Calculated properties

[r2SCAN+rVV10] pristine iridium (111) substrate, surface Ir atom (bonded to 9 Ir, and to N of the adsorbate; 0.2 Å above the adsorbate-free surface's top heavy atom; one of 2 alike) beside intact adsorbed Zr(NEtMe)4, coverage = 0.63/nm2: min. Ir-Ir bond distance = 2.73 Å, longest Ir–Ir bond length = 2.80 Å, iridium–nitrogen bond distance to the adsorbate = 2.13 Å